DFT results

With N12, we obtain for Na6AsPS8 (Pm) a median energy of optical excitations of 6.910 eV and an enthalpy of mixing ΔH_mix from the Pmn21 end members Na3AsS4 and Na3PS4 of 0.371 meV/atom.

With revTPSS, we obtain for Zn2SnSe2S2 (P2) a median energy of optical excitations of 5.122 eV and an enthalpy of mixing ΔH_mix from the P-42m end members Zn2SnSe4 and Zn2SnS4 of 4.808 meV/atom.

Calculations on ordered LaBiO2I1.5Br0.5 (I4mm) with rev-vdW-DF2 yield a median energy of optical excitations of 5.266 eV and an enthalpy of mixing ΔH_mix from the P4mm end members LaBiO2I2 and LaBiO2Br2 of 12.76 meV/atom.

With r2SCAN0, we obtain for CaH4O2Cl2 (C2/m) a median energy of optical excitations of 12.91 eV.

With PBEsol, we obtain for CdLiAgSiSe3S (P1) a median energy of optical excitations of 4.990 eV and an enthalpy of mixing ΔH_mix from the I-4 end members AgLiCdSiS4 and AgLiCdSiSe4 of 1.599 meV/atom.

Calculations on PbSr2S3 (C2/c) with B3PW91 yield a median energy of optical excitations of 5.919 eV.

With LDA, we obtain for MgSr2H6 (P-3m1) a median energy of optical excitations of 5.468 eV.

Calculations on GaInO3 (P6_1) with HSEsol yield a median energy of optical excitations of 10.33 eV.

Calculations on ordered BeSiSb0.5As1.5 (C2) with r2SCAN yield a median energy of optical excitations of 4.495 eV.

With PBEsol, we obtain for BiLa2SbO8 (C2) a median energy of optical excitations of 7.254 eV and an enthalpy of mixing ΔH_mix from the C2/c end members LaBiO4 and LaSbO4 of 5.662 meV/atom.

With rev-vdW-DF2, we obtain for MoW3S4Se4 (Pm) a median energy of optical excitations of 4.003 eV and an enthalpy of mixing ΔH_mix from the Pnnm end members WSSe and MoSSe of -0.994 meV/atom.

With PBEsol, we obtain for Pb8Se3Te4S (Pm) a median energy of optical excitations of 2.100 eV and an enthalpy of mixing ΔH_mix from the P2/m end members Pb8Se3Te5 and Pb8Se3S5 of 15.95 meV/atom.

With HSE06, we obtain for ordered Sn2HgSe0.5STe1.5 (Pm) a median energy of optical excitations of 2.814 eV and an enthalpy of mixing ΔH_mix from the Pm end members Sn4Hg2S3Te3 and Sn4Hg2Se3Te3 of 2.743 meV/atom.

Calculations on cadmium pyroniobate (Cd2Nb2O7) (C2/m) with r2SCAN-L yield a median energy of optical excitations of 7.306 eV.

With HSE06, we obtain for alpha-PbO2-type GeO2 (Pbcn) a median energy of optical excitations of 12.73 eV.

Calculations on Li3VS3Se (R3m) with TASK yield a median energy of optical excitations of 5.315 eV.

With PBE0, we obtain for RhPS (P2_13) a median energy of optical excitations of 5.118 eV.

Calculations on HfTeSCl2 (Cm) with rev-vdW-DF2 yield a median energy of optical excitations of 3.773 eV and an enthalpy of mixing ΔH_mix from the C2/m end members HfS2Cl2 and HfTe2Cl2 of 1.786 meV/atom.

With PBEsol, we obtain for CuNO3 (R-3c) a median energy of optical excitations of 1.306 eV.

With rev-vdW-DF2, we obtain for BiLaO2I2 (P4mm) a median energy of optical excitations of 5.029 eV.

With PBEsol+D3(BJ), we obtain for CsH2I (Pmmn) a median energy of optical excitations of 7.245 eV.

Calculations on scandium niobate (ScNbO4) (Pnc2) with HSE06 yield a median energy of optical excitations of 8.729 eV.

With PBEsol, we obtain for a substitutional Ga impurity at the Al site (site 2 of 2) in Al4BaO7 (Pmn2_1) (12.5% Ga doping) a median energy of optical excitations of 10.51 eV.

Calculations on GaGeS3 (P-31m) with r2SCAN+D3(BJ) yield a median energy of optical excitations of 5.524 eV.